tin tungsten oxide (SnWO5) (Amm2) | DFT (PBEsol) | density: 6.462 g/cm³ | mean distance to the nearest neighbour: 1.902 Å | lattice constant a: 3.818 Å | lattice constant b: 3.806 Å | lattice constant c: 13.53 Å | mean distance from the Sn site to its 6 nearest neighbours: 2.108 Å